Computed values

Formula & Symmetry & System & Method & Remark & Result \\
\hline
TaW2Mo2Si10 & I4/mmm & Sb_Si defect (next to 1 Mo, 5 Si and 4 W), Sb doping level: 5% & DFT-r2SCAN & - & density of electronic states g(E) within roughly 0.4 eV on either side of the Fermi level 0.157 states/eV per atom \\
Ru2CuAl3 & Cmmm & - & MACE-MPA-0 (machine-learned potential) & - & E_f -0.6 eV atom⁻¹ \\
Ta7Nb(100) surface & I4/mmm & thickness t = 11.6 Å & r2SCAN+SOC & doubtful: it includes the strain energy of another functional's geometry & surface energy γ 2.5 J m-2 \\
Ti5Mn4Fe & P4/mmm & - & PET-OMat-S (machine-learned potential) & - & incompressibility 159 GPa \\
Zr3MoRh2 & P4/mmm & - & DFT-PBEsol & - & density of electronic states g(E) within roughly 0.4 eV on either side of the Fermi level 0.691 states/eV per atom \\
cadmium(II) sulfide (CdS) & P4_2/mnm & (110) surface, thickness t = 12.5 Å & DFT-PBEsol & - & surface energy γ 1.1 J m-2 \\
TaTi5O12 & C2/m & neutral Va_Ti defect (site 1 of 3), vs. pure elements, 36 atoms/cell & DFT-r2SCAN & - & E_f 10.6 eV \\
HgZn2S2Te(100) surface & Imm2 & thickness t = 4.0 Å & HISS+SOC & doubtful: this k-mesh is coarse for a metal & ionization potential (IP) 6.5 eV \\